- intermetallic LaIn$_{3}$(111) [Pm$\bar{3}$m, #221], film thickness 5.5 Å: PBE average nearest-neighbor distance ⟨d$_{NN}$⟩ 3.104 Å, height difference between the highest and lowest nuclei in the film 2.878 Å, shortest interatomic distance 3.058 Å
- In$_{6}$Se$_{5}$S, two-dimensional structure: PW91 (remark: doubtful) electron affinity (EA) 4.3 eV
- rhombohedral MoS$_{2}$, two-dimensional structure, 4L: PBE+D3(BJ) energy of cleavage 0.6 J/m^2
- ordered Ge$_{1.5}$Si$_{1.5}$N$_{4}$ [Imm2, #44], neutral N-site vacancy (site 1 of 4), 28-site supercell, all Δμ = 0 relative to the elemental phases: PBE E$_{f}$ 3.6 eV
- stannite Cu2HgSiTe4 [I-42m], Sb substituting for Hg, 1 in 4: B3LYP (remark: doubtful) total spin moment per cell 0.000 μB, maximum spin magnetic moment on a single atom 0.000 μB
- PtPd5Si3 [Amm2], neutral Pd vacancy (site 2 of 3), 36-atom cell, from the pure elements: PBE E$_{f}$ 1.4 eV
- Sn$_{3}$Ge$_{4}$Si$_{5}$ [P3m1, #156], neutral Si-site vacancy (site 4 of 5), calculated in a cell of 36 atoms: PBEsol maximum spin magnetic moment on a single atom 0.011 μB
- Zr$_{2}$V$_{2}$S$_{3}$Se$_{5}$, two-dimensional structure: PBEsol E$_{f}$ -1.0 eV atom⁻¹
- iridium platinum silicide IrPtSi$_{2}$ [P2$_{1}$/m, #11]: PBE E$_{f}$ -0.7 eV atom⁻¹
- intermetallic Mo$_{3}$Ni(111) [Pm$\bar{3}$m, #221], film thickness 8.8 Å: PBE DOS near E$_{F}$ (about ±0.2 eV) 1.244 states/eV per atom
- LiGe [I41/amd], (001) surface, 5.7 Å film: PBEsol average nearest-neighbor distance ⟨d$_{NN}$⟩ 2.728 Å, height difference between the highest and lowest nuclei in the film 4.319 Å, shortest interatomic distance 2.658 Å
- Zr4N4Cl3Br, neutral Br-on-Cl antisite (site 2 of 2) in a sheet, 36-atom cell: r2SCAN (remark: doubtful) electron affinity (EA) 4.6 eV
- fergusonite YNbO$_{4}$(110) [C2/c, #15], film thickness 14.4 Å: HSE06@PBE electron affinity (EA) 1.2 eV
- molybdenum phosphide MoP [P6$_{3}$/mmc, #194]: r2SCAN E$_{f}$ -0.6 eV atom⁻¹
- AuIn2Sn2 [C2/m], (001) surface, 19.1 Å film: PBE average nearest-neighbor distance ⟨d$_{NN}$⟩ 2.977 Å, height difference between the highest and lowest nuclei in the film 17.03 Å, shortest interatomic distance 2.907 Å
- TiZrCN [R3m, #160]: r2SCAN a 3.177 Å, lattice parameter c 30.96 Å